* surface reaction CH(a) → C(a) + H(a) on the Rh(211) facet: harmonic transition-state theory on RPBE//rev-vdW-DF2 log10 kf(200 °C) in s⁻¹ 6.2, log10 kf(300 °C) in s⁻¹ 7.5, log10 kf(400 °C) in s⁻¹ 8.3, 300 °C reverse rate constant per site at unit coverages, log10(k/s⁻¹) 5.5
* formation of Ir(acac)2* + acac* from Ir(acac)3* on Ir(111), acac: acetylacetonate: harmonic transition-state theory on optB88-vdW//rev-vdW-DF2 (remark: the same calculation in rev-vdW-DF2 missed its lab check on barriers; the barrier may be far too high, as the path may not begin at the reactant's lowest pose; DFT didn't follow the whole path) log10 kf(200 °C) in s⁻¹ 0.7, log10 kf(300 °C) in s⁻¹ 3.1, log10 kf(400 °C) in s⁻¹ 4.7, 300 °C reverse rate constant per site at unit coverages, log10(k/s⁻¹) -5.9, log10 of the reaction probability per incident gas molecule at 300 °C -0.3
* CH₃C* + O* -> CH₂C* + OH* on W (110): harmonic transition-state theory on RPBE//rev-vdW-DF2 log10 of the forward rate constant in s⁻¹ at 200 °C, per site at unit coverages -6.0, log10 of the forward rate constant in s⁻¹ at 300 °C, per site at unit coverages -2.8, log10 of the forward rate constant in s⁻¹ at 400 °C, per site at unit coverages -0.6, 300 °C reverse rate constant per site at unit coverages, log10(k/s⁻¹) 10.3
* elementary step SiHCH3* + * → SiCH3* + H* on NiSi2(111) with Si termination: harmonic transition-state theory on r2SCAN+rVV10//rev-vdW-DF2 (remark: the same calculation in rev-vdW-DF2 missed its lab check on barriers) log10 kf(200 °C) in s⁻¹ 8.8, log10 kf(300 °C) in s⁻¹ 9.5, log10 kf(400 °C) in s⁻¹ 10.0, 300 °C reverse rate constant per site at unit coverages, log10(k/s⁻¹) 8.7